DFT results

Calculations on tetragonal InAlMoO<sub>6</sub> (No. 102) with hybrid DFT (HSE06) yield a calculated minimum direct band gap of 2.53 eV and a calculated band gap including spin-orbit coupling of 2.53 eV.
With DFT (r2SCAN), we obtain for RuP4 (C2/c) a calculated minimum direct band gap of 1.20 eV. Experimentally, RuP4 (r, CdP4 type, P21/c) has a band gap of 0.38 eV (powder, 300 to 500 K, thermal gap, twice the resistivity activation energy, resistivity vs temperature).